{"compound": "Co5Ir4", "space_group": "I4/mmm", "method": "HISS", "calculated band gap [eV]": 0.00}
{"compound": "AuCaP", "space_group": "P63/mmc", "system": "(11-20) surface, 8.5 Å film", "method": "GGA-PBEsol", "surface energy [J/m2]": 0.99}
{"compound": "delta′-NTi2", "space_group": "I41/amd", "system": "fluorine substitutional on nitrogen (F_N), 1 in 10", "method": "SCAN+rVV10", "density of states within about 0.4 eV of the Fermi level [states/eV per atom]": 0.513}
{"compound": "ReS6TaW", "space_group": "Cm", "system": "two-dimensional (2D) nanosheet, 1 layer", "method": "HSE06+D3(BJ)", "remark": "doubtful: it includes the strain energy of another functional's geometry", "formation energy [eV/atom]": -0.93}